Calculated properties

Task: estimate the PET-MAD-S 1.6 (machine-learned potential) result for In<sub>6</sub>SbAs<sub>5</sub> in Cm, monoclinic.
Answer: G<sub>VRH</sub> 23.58 GPa, aggregate Young's modulus Y (VRH) 60.76 GPa, Poisson's ratio (Hill) 0.288, empirically estimated Vickers hardness 3.561 GPa, aggregate compressional wave velocity V<sub>P</sub> 3.800 km s⁻¹ and isotropic aggregate V<sub>S</sub> 2.073 km s⁻¹

Q: What does PET-OMat-S (machine-learned potential) give for PdPt<sub>2</sub>Sb<sub>2</sub> in R-3m, rhombohedral?
A: The G<sub>VRH</sub> is 23.47 GPa, the aggregate Young's modulus Y (VRH) is 65.94 GPa, the c<sub>11</sub> is 142.4 GPa, the c<sub>12</sub> is 111.4 GPa, the c<sub>13</sub> is 91.47 GPa and the c<sub>33</sub> is 163.7 GPa.

Q: What does rVV10 give for PbAs<sub>2</sub>Te<sub>4</sub> in R-3m, rhombohedral?
A: The G<sub>VRH</sub> is 24.87 GPa, the aggregate Young's modulus Y (VRH) is 61.92 GPa, the c<sub>11</sub> is 81.36 GPa, the c<sub>12</sub> is 20.04 GPa and the c<sub>13</sub> is 28.97 GPa.

Q: What does PET-OMAD-S (machine-learned potential) give for AgCuZn2 in Pmm2?
A: The G<sub>VRH</sub> is 39.78 GPa, the aggregate Young's modulus Y (VRH) is 107.4 GPa, the Poisson's ratio (Hill) is 0.349, the aggregate compressional wave velocity V<sub>P</sub> is 4.349 km s⁻¹, the isotropic aggregate V<sub>S</sub> is 2.092 km s⁻¹ and the Debye temperature from elastic constants is 291.9 K.

Q: What does SevenNet-0 (machine-learned potential) give for Ga<sub>2</sub>BiAsO<sub>8</sub> in Cmmm, orthorhombic?
A: The G<sub>VRH</sub> is 74.83 GPa, the aggregate Young's modulus Y (VRH) is 192.1 GPa, the Poisson's ratio (Hill) is 0.284, the aggregate compressional wave velocity V<sub>P</sub> is 6.017 km s⁻¹, the isotropic aggregate V<sub>S</sub> is 3.308 km s⁻¹ and the Debye temperature from elastic constants is 491.3 K.

Q: What does LDA give for Cd<sub>2</sub>SPo in I-42d, tetragonal?
A: The G<sub>VRH</sub> is 13.35 GPa, the aggregate Young's modulus Y (VRH) is 37.21 GPa, the c<sub>11</sub> is 68.76 GPa, the c<sub>12</sub> is 52.42 GPa, the c<sub>13</sub> is 53.42 GPa and the c<sub>33</sub> is 67.39 GPa.

Q: What does PET-OMat-S (machine-learned potential) give for Zn2CuAl in Cmmm?
A: The G<sub>VRH</sub> is 21.20 GPa, the aggregate Young's modulus Y (VRH) is 58.74 GPa, the Poisson's ratio (Hill) is 0.385, the aggregate compressional wave velocity V<sub>P</sub> is 4.213 km s⁻¹, the isotropic aggregate V<sub>S</sub> is 1.821 km s⁻¹ and the Debye temperature from elastic constants is 251.9 K.

Q: What does PET-MAD-S 1.6 (machine-learned potential) give for Rh2PtCu3 in Amm2?
A: The G<sub>VRH</sub> is 77.72 GPa, the aggregate Young's modulus Y (VRH) is 204.8 GPa, the Poisson's ratio (Hill) is 0.318, the aggregate compressional wave velocity V<sub>P</sub> is 4.816 km s⁻¹, the isotropic aggregate V<sub>S</sub> is 2.489 km s⁻¹ and the Debye temperature from elastic constants is 352.4 K.